Simulation summary

tantalum(III) nitride (space group No. 187), vacancy-mediated germanium diffusion, on the N sublattice, in a pair with one N vacancy / r2SCAN meta-GGA (remark: this method missed its lab check; may not be converged with the cell's size) / Ea for diffusion at constant cv 4.19 eV